First-principles data

1. interstitial H at the metastable form of the coincidence interface of Al3Sc(111) with N-terminated wurtzite AlN(000-1), energetically preferred site, 1.16 nm² of interface per solute atom, 4:13 surface cells matched at 13.9°, mismatch strain of 3.2% and 3.2% taken up by AlN: r2SCAN meta-GGA (remark: an idealized interface, with no sites tried inside the AlN; the clean interface may be only metastable) shortest H-Sc distance from the solute 1.95 Å, shortest H-N distance from the solute 2.60 Å, Bader charge of the H solute -0.73 e, Voronoi volume of the H solute 11.9 Å³